We ran DFT-r2SCAN on the S_O–C_Si pair in alpha-quartz SiO2 [P3221, no. 154] (charge +1, C1 symmetry, atom: the defect's C, with 3 O as neighbours) and found that its on-site IFC along the stiffest principal axis (rest of the lattice fixed) is 73.1 eV/Å², its intermediate principal value of the onsite force-constant tensor Φ_ii (all other atoms clamped) is 70.7 eV/Å² and its on-site force constant along the softest direction (all other atoms fixed) is 13.9 eV/Å².